First-principles data

r²SCAN+D3(BJ) gives a neutral Se-on-Te antisite in PtSeTe [P3m1] (27-atom cell) an average DOS within approximately ±0.4 eV of the Fermi level of 0.279 states/eV per atom.